Simulation summary

EtOH adsorbed on bare Cu(100), coverage 0.99 per nm², intact by r2SCAN+rVV10 => shortest bond from adsorbate O to surface Cu 2.16 Å, largest change in C-O bond length on adsorption 0.024 Å